1. MgCdSeTe (I2_12_12_1): optPBE-vdW hole effective mass m_h* harmonically averaged over directions 0.324 m0
2. Sn2Pt2S6TeSe (Cm): vdW-DF2 hole effective mass m_h* harmonically averaged over directions 0.318 m0, alloy formation enthalpy from the Pm parent compounds SnPtS3Se and SnPtS3Te 1.641 meV per atom
3. Na2ZnGeTe4 (I-4): PBEsol hole effective mass m_h* harmonically averaged over directions 0.368 m0, elastic constant C11 44.10 GPa, elastic constant C12 21.29 GPa, elastic constant C13 19.56 GPa, elastic constant C33 16.86 GPa
4. Sr2SiN2F2 (P-3m1): LDA (remark: doubtful) hole effective mass m_h* harmonically averaged over directions 3.785 m0
5. CaZnP (C2/m): MS-PBEl hole effective mass m_h* harmonically averaged over directions 0.841 m0
6. Al2TeSeAt2 (P-1): r²SCAN+D3(BJ) (remark: doubtful) hole effective mass m_h* harmonically averaged over directions 0.609 m0
7. Ba2CaTa2O8 (R-3m): HSE06 (remark: doubtful) hole effective mass m_h* harmonically averaged over directions 2.592 m0
8. Ba2SrTl3S3Cl3 (Cm): rVV10 hole effective mass m_h* harmonically averaged over directions 0.970 m0, G_VRH 10.39 GPa, VRH-averaged elastic modulus E 27.34 GPa, ω_max(Γ) of the simulation cell 210.7 cm^-1, alloy formation enthalpy from the R3m parent compounds SrTlSCl and BaTlSCl 0.056 meV per atom, Voigt-Reuss-Hill Poisson ratio ν_VRH 0.316